When AsF₃GaH₂O₄Rb in C2/c is calculated with DFT (r2SCAN), the m_e* (18° from [100]) is 0.53 m₀, the electron mass parallel to the b-axis is 0.56 m₀ and the electron effective mass in a direction tilted 18 degrees from the perpendicular to the ab plane is 0.60 m₀. We ran r2SCAN+rVV10 on skutterudite Ir₂Sn₃Te₃ in R-3 and found that its m_n* parallel to the (001) plane is 0.37 m₀ and its effective mass of electrons along the crystallographic c axis is 0.30 m₀.